Computed values

- 2×1-reconstructed Si(001) with rebonded SB steps, otherwise H-terminated, reaction Ge2H6(g) → GeH3* + GeH3* (dissociative adsorption) at two neighbouring rebonded atoms at a step's foot (bare Si and bare Si), 4.73 nm² cell: transition-state theory on r²SCAN+rVV10 (remark: this method missed its lab check on barriers) log10 of the rate of crossing the barrier in s⁻¹ (from the gas at 1 Torr, per free site, 400 °C) 1.3, log10 of the rate of crossing the barrier in s⁻¹ (from the gas at 1 Torr, per free site, 600 °C) 1.4, log10 of the rate of crossing the barrier in s⁻¹ (from the gas at 1 Torr, per free site, 800 °C) 1.5, log10 of the rate of crossing the barrier in s⁻¹ (from the gas at 1 Torr, per free site, 1000 °C) 1.6, log10 of the rate constant of crossing the barrier in s⁻¹ (from the adsorbed state, 400 °C) 9.4, log10 of the rate constant of crossing the barrier in s⁻¹ (from the adsorbed state, 600 °C) 10.1
- clean Si0.5Ge0.5(001)-2×1, strained to the lattice of Si (−2.0%), reaction AsH3(g) → AsH2* + H* (dissociative adsorption) at the two atoms of one dimer (bare Si and bare Si), 2.36 nm² cell: transition-state theory on rev-vdW-DF2//r²SCAN+rVV10 (remark: r2SCAN+rVV10 missed its lab check on barriers; one random arrangement of the alloy) log10 of the rate of crossing the barrier in s⁻¹ (from the gas at 1 Torr, per free site, 400 °C) 3.2, log10 of the rate of crossing the barrier in s⁻¹ (from the gas at 1 Torr, per free site, 600 °C) 3.1, log10 of the rate of crossing the barrier in s⁻¹ (from the gas at 1 Torr, per free site, 800 °C) 3.0, log10 of the rate of crossing the barrier in s⁻¹ (from the gas at 1 Torr, per free site, 1000 °C) 3.0, log10 of the rate constant of crossing the barrier in s⁻¹ (from the adsorbed state, 400 °C) 7.5, log10 of the rate constant of crossing the barrier in s⁻¹ (from the adsorbed state, 600 °C) 8.7
- F-terminated α-quartz SiO2(0001) (9.7 F/nm²), etch step (*O)SiF3 + CF2(g) → SiF3-CF2-*O (CF2 inserting into the Si-O back bond; once the site has reacted with 1 HF), 1.44 nm² cell: transition-state theory on RPBE//r²SCAN+rVV10 (remark: r2SCAN+rVV10 missed its lab check on barriers) log10 of the rate of crossing the barrier in s⁻¹ (from the gas at 1 Torr, per free site, 25 °C) -28.8, log10 of the rate of crossing the barrier in s⁻¹ (from the gas at 1 Torr, per free site, 250 °C) -16.3, log10 of the rate of crossing the barrier in s⁻¹ (from the gas at 1 Torr, per free site, 600 °C) -9.5
- bare Ge(001)-2×1 surface, reaction SiH2Cl2(g) → SiHCl2* + H* (dissociative adsorption) at neighbouring atoms of two dimers in one row (bare Ge and bare Ge), 2.56 nm² cell: transition-state theory on HSE06-D3(BJ)//r²SCAN+rVV10 (remark: r2SCAN+rVV10 missed its lab check on barriers) log10 of the rate of crossing the barrier in s⁻¹ (from the gas at 1 Torr, per free site, 300 °C) 1.5, log10 of the rate of crossing the barrier in s⁻¹ (from the gas at 1 Torr, per free site, 400 °C) 1.5, log10 of the rate of crossing the barrier in s⁻¹ (from the gas at 1 Torr, per free site, 500 °C) 1.4, log10 of the rate constant of crossing the barrier in s⁻¹ (from the adsorbed state, 300 °C) 6.9, log10 of the rate constant of crossing the barrier in s⁻¹ (from the adsorbed state, 400 °C) 7.7, log10 of the rate constant of crossing the barrier in s⁻¹ (from the adsorbed state, 500 °C) 8.3